First-principles data

crystal	symmetry	functional	result
CaNi₄O₈	R3̄m, no. 166	r2SCAN+U	density 4.32 g/cm³
TlSbSe₂	P1̄, no. 2	r²SCAN	density 6.74 g/cm³; cohesive energy 2.81 eV/atom